Ba<sub>2</sub>Ca<sub>8</sub>ZnCd in I4/mmm / HSE12s / N(E) within ~0.4 eV of E<sub>F</sub> 0.950 states/eV per atom
tetragonal iron aluminum gallium silicide (Fe6AlGaSi4) in I4/mmm, No. 139 / HISS / N(E) within ~0.4 eV of E<sub>F</sub> 0.164 states/eV per atom / energy of mixing ΔE<sub>mix</sub> (reference states: Fe<sub>3</sub>AlSi<sub>2</sub> and Fe<sub>3</sub>GaSi<sub>2</sub>, both in space group P4/mmm) -1.184 meV/atom
Hf2ZrGa3Al6 in Fmmm, at 2 GPa / LAK / N(E) within ~0.4 eV of E<sub>F</sub> 0.276 states/eV per atom
Sc<sub>2</sub>SbS in C2/m / LDA / N(E) within ~0.4 eV of E<sub>F</sub> 0.485 states/eV per atom
TaNb<sub>3</sub>Pt in Cm / r²SCAN / N(E) within ~0.4 eV of E<sub>F</sub> 0.826 states/eV per atom / ω<sub>max</sub>(Γ) of the simulation cell 233.5 cm-1 / energy of mixing ΔE<sub>mix</sub> (reference states: Nb<sub>4</sub>Pt and Ta<sub>4</sub>Pt, both in space group C2/m) -5.705 meV/atom
Au<sub>6</sub>Zn<sub>2</sub>Cu in P-1 / PBEsol / N(E) within ~0.4 eV of E<sub>F</sub> 0.297 states/eV per atom / ω<sub>max</sub>(Γ) of the simulation cell 186.8 cm-1
V<sub>5</sub>Ag in P2/m / PBEsol / N(E) within ~0.4 eV of E<sub>F</sub> 1.031 states/eV per atom
LiHfSe<sub>2</sub> in P-3m1 / r²SCAN / N(E) within ~0.4 eV of E<sub>F</sub> 0.362 states/eV per atom / ω<sub>max</sub>(Γ) of the simulation cell 310.9 cm-1
magnetite (Fe<sub>3</sub>O<sub>4</sub>), pressure: 20 GPa / r²SCAN / N(E) within ~0.4 eV of E<sub>F</sub> 0.413 states/eV per atom / spin polarization near the Fermi level -97.28 %
InSb-IV in Cmcm, +2.4% uniaxial strain along [001] / AM05 / N(E) within ~0.4 eV of E<sub>F</sub> 0.378 states/eV per atom / axial stress under uniaxial loading (tensile positive) 1.213 GPa
V2Se5 in P21/m / HSE06+D3(BJ) / N(E) within ~0.4 eV of E<sub>F</sub> 0.216 states/eV per atom / spin polarization near the Fermi level 44.33 % / highest spin moment of any atom 1.475 μB
Nb<sub>11</sub>Ru in Immm / HSE06 / N(E) within ~0.4 eV of E<sub>F</sub> 0.888 states/eV per atom
Ag<sub>2</sub>FeVS<sub>4</sub> in Amm2 / vdW-DF-C09 (remark: not the ground state) / N(E) within ~0.4 eV of E<sub>F</sub> 0.681 states/eV per atom / spin polarization near the Fermi level 23.60 % / highest spin moment of any atom 2.869 μB
Ti<sub>6</sub>HfNb<sub>2</sub>In<sub>3</sub> in Cmmm / PBEsol / N(E) within ~0.4 eV of E<sub>F</sub> 1.182 states/eV per atom / Voigt–Reuss–Hill shear modulus 42.79 GPa / Hill-averaged Young's modulus 114.2 GPa / ω<sub>max</sub>(Γ) of the simulation cell 244.6 cm-1 / energy of mixing ΔE<sub>mix</sub> (reference states: Ti<sub>2</sub>NbIn and Ti<sub>2</sub>HfIn, both in space group P4/mmm) 6.116 meV/atom / polycrystalline Poisson's ratio ν (Hill average) 0.335
Hf2ZrIr6Pt3 in C2/m, -0.75% biaxial strain in the (001) plane / HSEsol / N(E) within ~0.4 eV of E<sub>F</sub> 0.306 states/eV per atom / strain energy 3.753 meV/atom / average in-plane normal stress (+ tensile, − compressive) -5.487 GPa
GeAs<sub>2</sub> in Pa-3 / PBEsol / N(E) within ~0.4 eV of E<sub>F</sub> 0.367 states/eV per atom